{"formula": "ordered Rb0.8K0.2I", "sg": "Immm", "case": "H(i)^0 defect, 30-atom simulation cell", "xc": "HSE12", "theoretical widest gap near the Fermi level [eV]": 3.301, "theoretical gap between filled and empty levels [eV]": 3.301, "net spin moment of the cell [μB]": 1, "largest spin moment on one atom [μB]": 0.623}
{"formula": "Fr2Se", "case": "(110) slab, approximately 15 Å thick, with Cs on the outermost Fr sites", "xc": "HSE06 hybrid DFT", "theoretical band gap [eV]": 2.10}
{"formula": "Nb2Pt9Al", "sg": "P4/mmm", "case": "v(Pt)^0 defect (site 1 of 4), 24-atom simulation cell", "xc": "r2SCAN meta-GGA", "mean outward shift of the defect site's first shell of neighbours [Å]": -0.020, "largest shift of a host atom [Å]": 0.042}
{"formula": "Sc3S2", "sg": "R-3m", "xc": "HSE06 hybrid DFT", "density of states within about 0.4 eV of the Fermi level [states/eV per atom]": 0.595}
{"formula": "Ta3TiC3Si", "sg": "Cm", "case": "v(C)^0 defect (next to 3 Ta and 2 Ti), vs. pure elements, 24 atoms/cell", "xc": "r2SCAN meta-GGA", "remark": "doubtful: this method may have relaxed the cell to another structure than the given one", "defect formation energy [eV]": 1.96}
{"formula": "2H-NbS2", "sg": "P63/mmc", "case": "Ga substituting for Nb, 1 in 8", "xc": "r2SCAN+D3(BJ)", "lattice constant a [Å]": 3.339, "lattice constant c [Å]": 11.99, "mean distance from the doped site to its 6 nearest neighbours [Å]": 2.495, "change in volume per atom [%]": 1.103}
{"formula": "LaIr3Rh2", "sg": "Cmmm", "xc": "PBEsol+DMFT", "theoretical band gap [eV]": 0.00}
{"formula": "Hf5C4N", "sg": "C2/m", "xc": "PET-MAD-S 1.6 (machine-learned potential)", "energy of formation [eV per atom]": -1.34}